Simulation summary

| compound | space group | system | method | result |
|---|---|---|---|---|
| CdSnP2 chalcopyrite | - | phosphorus 2p3/2 core state | DFT-HSE06 | VBM-referenced binding energy (BE) 127.98 eV |
| orthorhombic perovskite SrHfO3 | Pnma, orthorhombic | n-type carriers | HSE06 + SOC | maximum S²σ/τ at room temperature for abs(S) ≥ 100 μV/K 7.5 ×10¹⁰ W/(m K² s); maximum S²σ/τ at 600 K for abs(S) ≥ 100 μV/K 29 ×10¹⁰ W/(m K² s) |
| Ca2MnFeO5 | Pnma, orthorhombic | 600 K | r2SCAN+U | cutoff frequency for 50% of the phonon heat transport 72 cm-1; cutoff frequency for 90% of the phonon heat transport 303 cm-1 |
| Cs2PdC2 | P-3m1 | electrons | HSE06 + SOC | absolute Seebeck coefficient S(T = 300 K) at doping level N = 1e+18 cm⁻³ -556 uV/K; absolute Seebeck coefficient S(T = 300 K) at doping level N = 1e+19 cm⁻³ -364 uV/K; absolute Seebeck coefficient S(T = 300 K) at doping level N = 1e+20 cm⁻³ -196 uV/K; absolute Seebeck coefficient S(T = 300 K) at doping level N = 1e+21 cm⁻³ -68 uV/K |